Calculated properties

Formula; Space group; System; Theory; Remark; Result
TiW; Pm-3m; +1.2% uniaxial strain along [111]; DFT (PBEsol); without LO-TO splitting; highest optical phonon frequency at Γ 245 cm-1
Co2HfPt2; I4/mmm; -; PET-OMat-S (machine-learned potential); -; volume per atom 15.7 Å³ per atom
Zr4MgO8; R-3m; -; MACE-MPA-0 (machine-learned potential); -; "elastic constant C44 27.76 GPa; ν (Hill average) 0.321; longitudinal wave velocity of the polycrystalline aggregate 5.848 km/s; S-wave velocity of the polycrystalline material 3.001 km/s; θD from the mean sound velocity 414.5 K"
Ge5SiN8; Pm; -2% uniaxial strain along [001]; HSE06@PBE; -; theoretical lowest direct bandgap 3.826 eV
CeFeSi; P4/nmm; -; r2SCAN+rVV10; -; magnetization M 0.12 μ_B/atom
W2MoSi6; C222; +2.4% biaxial strain in the (100) plane; DFT (PBEsol); -; "ΔE vs. the undeformed cell 23.70 meV atom⁻¹; mean in-plane stress σ∥ (positive = tensile) 11.35 GPa"
Hg4Te3Se; P-43m; -; DFT (LDA); doubtful; "G_VRH 11.46 GPa; Hill Young's modulus EH 31.88 GPa; elastic constant C11 57.09 GPa; elastic constant C12 44.54 GPa; elastic constant C44 17.14 GPa; ν (Hill average) 0.391"
ZrTaC2; P4/mmm; -; PET-OMAD-S (machine-learned potential); -; "G_VRH 161.5 GPa; Hill Young's modulus EH 401.8 GPa; elastic constant C11 459.4 GPa; elastic constant C12 220.3 GPa; elastic constant C13 97.61 GPa; elastic constant C33 604.1 GPa"